Computed values

## Ti₂VSn [#40]
r2SCAN+SOC results
formation energy per atom: -0.22 eV/atom

## MoPd₄ [#166], +1.5% biaxial strain in the (0001) plane
LDA results
density of states within about 0.2 eV of the Fermi energy: 1.351 states/eV per atom

## InB3P3Sb [P3m1]
HSE06 results
theoretical VBM–CBM gap: 0.00 eV

## YTeBr [#59], -1% biaxial strain in the (001) plane
LDA results
energy relative to the unstrained structure: 2.076 meV/atom
average in-plane normal stress (+ tensile, − compressive): -1.048 GPa